Simulation summary

gamma-eucryptite (LiAlSiO4), at T = 600 K; r2SCAN; lattice thermal conductivity (a) 3.5 W/(m K); lattice thermal conductivity (b) 4.7 W/(m K); lattice thermal conductivity (c) 3.9 W/(m K)
Ba4SnP4 in P42/nmc, at 300 K; r2SCAN+rVV10; lattice thermal conductivity 1.7 W/(m K); isotopically pure lattice thermal conductivity 1.7 W/(m K); lattice thermal conductivity in 100 nm grains 1.0 W/(m K); lattice thermal diffusivity 1.4 mm²/s; isochoric heat capacity 1.20 MJ/(m³ K); heat capacity weighted anharmonic linewidth percent of frequency 3.1
defect chalcopyrite CdGa2Te4, at T = 300 K; r2SCAN+rVV10; lattice thermal conductivity (a) 3.3 W/(m K); lattice thermal conductivity (b) 3.3 W/(m K); lattice thermal conductivity (c) 3.8 W/(m K)
Zn2SnSiAs4 in I-42m, at 600 K; r2SCAN; lattice thermal conductivity (a) 8.1 W/(m K); lattice thermal conductivity (b) 8.1 W/(m K); lattice thermal conductivity (c) 6.6 W/(m K)
LaPS in Pnma, #62, at T = 600 K; r2SCAN (remark: metallic, and in good metals electrons carry most of the heat; the lattice part leaves out scattering by electrons, so may be too high); lattice thermal conductivity 3.2 W/(m K); isotopically pure lattice thermal conductivity 3.3 W/(m K); lattice thermal conductivity in 100 nm grains 2.6 W/(m K); lattice thermal diffusivity 1.8 mm²/s; isochoric heat capacity 1.77 MJ/(m³ K); heat capacity weighted anharmonic linewidth percent of frequency 2.8
sodium hafnium antimonide Na8HfSb4 in Fd-3m, #227, at T = 300 K; r2SCAN+rVV10; lattice thermal conductivity 0.95 W/(m K); isotopically pure lattice thermal conductivity 0.95 W/(m K); lattice thermal conductivity in 100 nm grains 0.71 W/(m K); lattice thermal diffusivity 0.72 mm²/s; isochoric heat capacity 1.32 MJ/(m³ K); heat capacity weighted anharmonic linewidth percent of frequency 2.9
Ca2BN2F in Pnma, at 600 K; r2SCAN; lattice thermal conductivity (a) 2.1 W/(m K); lattice thermal conductivity (b) 3.3 W/(m K); lattice thermal conductivity (c) 1.5 W/(m K)
FeGe(BO3)2 in P-1, #2, at T = 300 K; r2SCAN+U; lattice thermal conductivity 16 W/(m K); isotopically pure lattice thermal conductivity 16 W/(m K); lattice thermal conductivity in 100 nm grains 10 W/(m K); lattice thermal diffusivity 5.6 mm²/s; isochoric heat capacity 2.81 MJ/(m³ K); heat capacity weighted anharmonic linewidth percent of frequency 0.93
SrMgP3O2N5 in P21/c, at 300 K; r2SCAN; lattice thermal conductivity 3.9 W/(m K); isotopically pure lattice thermal conductivity 4.0 W/(m K); lattice thermal conductivity in 100 nm grains 2.8 W/(m K); lattice thermal diffusivity 1.8 mm²/s; isochoric heat capacity 2.14 MJ/(m³ K); heat capacity weighted anharmonic linewidth percent of frequency 1.4
SbOF3 in P212121, #19, at T = 300 K; r2SCAN; lattice thermal conductivity 1.8 W/(m K); isotopically pure lattice thermal conductivity 1.8 W/(m K); lattice thermal conductivity in 100 nm grains 1.4 W/(m K); lattice thermal diffusivity 0.71 mm²/s; isochoric heat capacity 2.47 MJ/(m³ K); heat capacity weighted anharmonic linewidth percent of frequency 3.2
Cu3NbTe2Se2 in Cmm2, #35, at T = 300 K; r2SCAN+rVV10; lattice thermal conductivity (a) 5.5 W/(m K); lattice thermal conductivity (b) 5.4 W/(m K); lattice thermal conductivity (c) 5.2 W/(m K)
CrVO4-type TiPO4 in Cmcm, at 600 K; r2SCAN+U; lattice thermal conductivity 8.3 W/(m K); isotopically pure lattice thermal conductivity 8.4 W/(m K); lattice thermal conductivity in 100 nm grains 6.4 W/(m K); lattice thermal diffusivity 2.6 mm²/s; isochoric heat capacity 3.17 MJ/(m³ K); heat capacity weighted anharmonic linewidth percent of frequency 2.4
strontium zirconium oxide Sr2Zr3O8 in C2/m, #12, at T = 300 K; r2SCAN; lattice thermal conductivity (a) 5.3 W/(m K); lattice thermal conductivity (b) 6.6 W/(m K); lattice thermal conductivity (c) 7.7 W/(m K)
Y2CrSbO7 in Imma, #74, at T = 300 K; r2SCAN+U; lattice thermal conductivity 3.8 W/(m K); isotopically pure lattice thermal conductivity 3.8 W/(m K); lattice thermal conductivity in 100 nm grains 2.8 W/(m K); lattice thermal diffusivity 1.5 mm²/s; isochoric heat capacity 2.60 MJ/(m³ K); heat capacity weighted anharmonic linewidth percent of frequency 3.3
wurtzite BeTe in P63mc, #186, at T = 600 K; r2SCAN; lattice thermal conductivity (a) 29 W/(m K); lattice thermal conductivity (b) 29 W/(m K); lattice thermal conductivity (c) 28 W/(m K)
magnesium vanadium oxide Mg5VO6 in C2/m, #12, at T = 600 K; r2SCAN+U; lattice thermal conductivity 14 W/(m K); isotopically pure lattice thermal conductivity 14 W/(m K); lattice thermal conductivity in 100 nm grains 9.6 W/(m K); lattice thermal diffusivity 3.4 mm²/s; isochoric heat capacity 4.05 MJ/(m³ K); heat capacity weighted anharmonic linewidth percent of frequency 1.9
strontium niobium tungsten nitride Sr2NbWN5 in Cmc21, #36, at T = 300 K; r2SCAN; lattice thermal conductivity (a) 8.4 W/(m K); lattice thermal conductivity (b) 2.1 W/(m K); lattice thermal conductivity (c) 2.7 W/(m K)
SbF5 in C2/c, #15, at T = 300 K; r2SCAN+rVV10; lattice thermal conductivity 1.6 W/(m K); isotopically pure lattice thermal conductivity 1.6 W/(m K); lattice thermal conductivity in 100 nm grains 1.5 W/(m K); lattice thermal diffusivity 0.64 mm²/s; isochoric heat capacity 2.48 MJ/(m³ K); heat capacity weighted anharmonic linewidth percent of frequency 5.6
AuF2 in Cmce, at 300 K; r2SCAN+rVV10; lattice thermal conductivity 3.5 W/(m K); isotopically pure lattice thermal conductivity 3.5 W/(m K); lattice thermal conductivity in 100 nm grains 3.1 W/(m K); lattice thermal diffusivity 1.4 mm²/s; isochoric heat capacity 2.52 MJ/(m³ K); heat capacity weighted anharmonic linewidth percent of frequency 5.8
Sr3(BO3)P in P63/mmc, #194, at T = 600 K; r2SCAN; lattice thermal conductivity (a) 1.6 W/(m K); lattice thermal conductivity (b) 1.6 W/(m K); lattice thermal conductivity (c) 1.5 W/(m K)
nickel chromium oxide NiCr2O4 in Ima2, #46, at T = 600 K; r2SCAN+U; lattice thermal conductivity 7.2 W/(m K); isotopically pure lattice thermal conductivity 7.2 W/(m K); lattice thermal conductivity in 100 nm grains 5.4 W/(m K); lattice thermal diffusivity 1.9 mm²/s; isochoric heat capacity 3.68 MJ/(m³ K); heat capacity weighted anharmonic linewidth percent of frequency 1.7
SrSe2 in I4/mcm, at 600 K; r2SCAN+rVV10; lattice thermal conductivity (a) 1.7 W/(m K); lattice thermal conductivity (b) 1.7 W/(m K); lattice thermal conductivity (c) 1.4 W/(m K)
copper cadmium oxide Cu2CdO4 in I41/a, #88, at T = 300 K; r2SCAN; lattice thermal conductivity 9.1 W/(m K); isotopically pure lattice thermal conductivity 9.2 W/(m K); lattice thermal conductivity in 100 nm grains 5.7 W/(m K); lattice thermal diffusivity 3.1 mm²/s; isochoric heat capacity 2.96 MJ/(m³ K); heat capacity weighted anharmonic linewidth percent of frequency 1.5
MnVO3-I, at T = 300 K; r2SCAN+U; lattice thermal conductivity (a) 8.8 W/(m K); lattice thermal conductivity (b) 8.5 W/(m K); lattice thermal conductivity (c) 7.6 W/(m K)